Ge₃Si₂C (space group P3m1), neutral C-on-Ge antisite (C(Ge)) (next to 3 Ge and 1 Si), supercell size: 24 atoms by HSE06 -> N(E) within ~0.4 eV of E_F 0.084 states/eV per atom
LaRhAl₅ (space group P4/mmm), Hg atom occupying an Al lattice site (Hg(Al)) (3-fold site), substituted fraction x = 1/20 by r2SCAN -> N(E) within ~0.4 eV of E_F 0.281 states/eV per atom
Y₃Au₃Ag₃In₂Ga (space group Imm2) by PBEsol -> V/N 19.9 Å³/atom
LaAuAsH (space group P3m1), (11-20) surface, 10.8 Å film by HSE06 -> E_vac − E_CBM 3.85 eV